Q: What does r2SCAN meta-GGA give for TiSi (P213)?
A: The density is 4.14 g/cm³, the energy above competing phases is 323 meV/atom, the cohesive energy is 5.15 eV/atom and the states at Fermi level is 0.90 per eV per atom.
Measurements on TiSi (Pnma) find a density of 4.21 g/cm³ (X-ray).

Q: What does r2SCAN+rVV10 give for triclinic Mo₂Sb₃P₂ (No. 1)?
A: The density is 6.76 g/cm³, the energy above competing phases is 50 meV/atom, the cohesive energy is 4.29 eV/atom and the states at Fermi level is 0.30 per eV per atom.

Q: What does r2SCAN meta-GGA give for trigonal Gd₂MgO₄ (No. 164)?
A: The density is 7.11 g/cm³, the energy above competing phases is 60 meV/atom and the cohesive energy is 6.46 eV/atom.

Task: estimate the r2SCAN+rVV10 result for triclinic MgMoF₈ (No. 2).
Answer: density 3.23 g/cm³, energy above competing phases 123 meV/atom and cohesive energy 4.42 eV/atom

Q: What does r2SCAN meta-GGA give for monoclinic Cs₂LiMgInSn₃ (No. 12)?
A: The density is 4.04 g/cm³, the energy above competing phases is 68 meV/atom and the cohesive energy is 2.39 eV/atom.

Task: estimate the r2SCAN meta-GGA result for Ta2RhZn (P4/mmm).
Answer: density 13.91 g/cm³, energy above competing phases 35 meV/atom, cohesive energy 6.06 eV/atom and states at Fermi level 0.50 per eV per atom

Task: estimate the r2SCAN meta-GGA result for HfNbFeC (I4mm).
Answer: density 10.12 g/cm³, cohesive energy 6.69 eV/atom and states at Fermi level 0.46 per eV per atom

Task: estimate the r2SCAN meta-GGA result for SrMn2Ge (P4/nmm).
Answer: density 5.11 g/cm³, energy above competing phases 37 meV/atom, cohesive energy 3.43 eV/atom and states at Fermi level 0.22 per eV per atom

Task: estimate the r2SCAN meta-GGA result for Ta2MoN (P4/nmm).
Answer: density 14.27 g/cm³, energy above competing phases 87 meV/atom, cohesive energy 7.29 eV/atom and states at Fermi level 0.34 per eV per atom

Task: estimate the r2SCAN+rVV10 result for monoclinic SnMoO₅ (No. 4).
Answer: density 5.88 g/cm³, energy above competing phases 38 meV/atom and cohesive energy 5.38 eV/atom

Task: estimate the r2SCAN meta-GGA result for CuSi3 (Cmcm).
Answer: density 3.53 g/cm³, energy above competing phases 43 meV/atom, cohesive energy 4.46 eV/atom and states at Fermi level 0.11 per eV per atom

Task: estimate the r2SCAN meta-GGA result for AgCuCdSiSe4 (I-4).
Answer: density 5.45 g/cm³, energy above competing phases 11 meV/atom and cohesive energy 3.28 eV/atom

Task: estimate the r2SCAN+rVV10 result for monoclinic CuAuSe (No. 15).
Answer: density 9.59 g/cm³, energy above competing phases 20 meV/atom and cohesive energy 3.66 eV/atom

Task: estimate the r2SCAN meta-GGA result for Ge2MoN4 (P21/m).
Answer: density 6.16 g/cm³, energy above competing phases 64 meV/atom, cohesive energy 4.88 eV/atom and states at Fermi level 0.11 per eV per atom

Task: estimate the r2SCAN meta-GGA result for ZrTa2O7 (C2/c).
Answer: density 7.63 g/cm³, energy above competing phases 19 meV/atom and cohesive energy 7.42 eV/atom

Task: estimate the DFT (PBEsol) result for orthorhombic LiFe₂Mo₃N₆ (No. 63).
Answer: density 7.36 g/cm³, energy above competing phases 90 meV/atom and states at Fermi level 0.14 per eV per atom